First-principles data

Q: What does PBE0-D3(BJ)//ωB97X-D3(BJ) give for gaseous NiO(OH)⁻ (triplet, anion of: hydroxooxonickel) (remark: the singlet is spin-contaminated, so the true gap is probably about twice this)?
A: The singlet–triplet electronic energy gap (E_S − E_T) is 0.49 eV.

Task: estimate the r2SCAN+rVV10 result for a free-standing (201) slab of antipolar orthorhombic (Pbca) HfO₂ with 3 cation layers (clean slab, indexed to a 10.0 × 5.2 × 5.0 Å bulk cell) (remark: not checked against measurements; the film left that phase as it relaxed, and what it became depends on the search).
Answer: layer-resolved ECoN averaged over both slab faces, cation layer 1 from the surface 4.9 and layer-resolved ECoN averaged over both slab faces, cation layer 2 from the surface 6.3

Q: What does r²SCAN give for an H atom (of a hydroxyl; nearest O at 1.003 and 1.60 Å; its O has Ga at 1.89 Å (which has 4 O), In at 2.31 Å (6 O)) at interstitial H (charge -1; as a hydroxyl; nearest metals Ga at 2.3 Å, In at 2.5 Å, Ga at 2.6 Å, In at 2.8 Å and Ga at 2.9 Å) in non-crystalline In–Ga–Zn oxide with [In]:[Ga]:[Zn] = 1:2:1 (remark: such values missed their lab check, which had only other elements; a learned potential made the glass; it may ionize in a larger cell; metals trap two of the electrons, and in HSE06 such forms are almost never as stable as charge +1; includes a lasting rearrangement of the glass)?
A: The ²H quadrupole coupling constant C_Q is 0.182 MHz and the η (EFG) is 0.17.

Q: What does r²SCAN give for an O atom (bonded to 2 In and 1 Ga; to 2 In, 1 Ga and 1 Zn without the defect; 2.03 Å from the defect) at an O vacancy (charge +2; the missing O was bonded to 3 In and 1 Ga; nearest metals Ga at 2.2 Å, In at 2.2 Å, In at 2.3 Å, In at 2.6 Å and Ga at 3.4 Å) in amorphous form of InGaZnO₄ (remark: not checked against measurements; a learned potential made the glass; without the cell's charged background, about 0.2 eV higher per unit of positive charge; with the core hole its sign may differ)?
A: The initial-state chemical shift of the O 1s binding energy from its mean in the defect-free film is -0.35 eV and the initial-state contribution to the O 1s binding energy shift, referenced to the same atom with no defect present is 0.13 eV.